Calculated properties

Calculations on F on O's site next to a vacancy of O in monoclinic HfO2 (P21/c) (on the O site with 4 Hf neighbours at a mean 2.20 Å and the O site with 3 Hf neighbours at a mean 2.08 Å, net spin 1 μB at charge +2 and 0 μB at charge +1, in a metastable form at charge +2) with DD-r2SCAN (remark: the pair isn't bound at some charges; the host also self-traps holes; such values missed their lab check) yield a vertical optical emission energy, defect to valence band, charge +1 before capture of 2.90 eV and an E_abs for hole photoemission to the valence band from q = +2 (vertical) of 4.95 eV.
Calculations on a C vacancy (V_C) in 4H-SiC (at the k site of C, total magnetic moment 0 μ_B for q = +2 and 1 μ_B for q = +1) with HISS (remark: such values missed their lab check) yield a vertical emission energy for radiative electron capture at charge state +2 of 1.07 eV, a vertical absorption energy for exciting an electron from the defect at charge +1 to the conduction band of 2.35 eV, a vertical optical emission energy, defect to valence band, charge +1 before capture of 1.33 eV and an E_abs for hole photoemission to the valence band from q = +2 (vertical) of 2.61 eV.